DFT results

rhombohedral SrCaAsBr (R3m); DFT-HSE06; calculated band gap Eg: 2.16 eV
Mg4IrCu (I422), at 7.5 GPa; vdW-DF-cx; calculated band gap Eg: 0.00 eV
monoclinic ordered In0.5Ga0.25Al0.25P (Cm); r2SCAN+D3(BJ); calculated band gap Eg: 1.54 eV [experiment: In0.5Ga0.25Al0.25P (alloy, F-43m): band gap = 2.25 eV (disordered alloy, at direct-indirect crossover composition)]
TiV2Ga3 (Cmmm); DFT-PBEsol; calculated band gap Eg: 0.00 eV
rhombohedral BiRhF6 (R-3); HISS; calculated band gap Eg: 4.86 eV
tetragonal K4TlF5 (I4); DFT-HSE06; calculated band gap Eg: 5.63 eV
monoclinic Ca2PbBr6 (C2/m), under biaxial strain of +2.4% in the (001) plane; RS-DDH+SOC; calculated band gap Eg: 4.58 eV
Sr2MnSO6 (Fm-3m); DFT-HSE06 (remark: not the ground state); calculated band gap Eg: 3.36 eV
tetragonal Hf5Hg (P4/mmm); HISS; calculated band gap Eg: 0.00 eV
orthorhombic PdNi2AgSn2 (Cmmm); HSE03; calculated band gap Eg: 0.00 eV
tetragonal Mg2Sc2Cu (I4/mmm), uniaxially strained by -0.5% along [100]; DFT-HSE06; calculated band gap Eg: 0.00 eV
HgGa4As4Te (R3m); vdW-DF-cx; calculated band gap Eg: 0.00 eV
trigonal ordered Zr0.5Ti0.5SeTe (P3m1), uniaxially strained by -1% along [11-20]; HSE06+D3(BJ); calculated band gap Eg: 0.00 eV
CuRh2Zn (I-4m2); DFT-HSE06; calculated band gap Eg: 0.00 eV
hexagonal LaAuSb (P63mc); DFT-HSE06; calculated band gap Eg: 0.00 eV
tetragonal silver tungsten sulfide (I-42m); r2SCAN+rVV10; calculated band gap Eg: 1.46 eV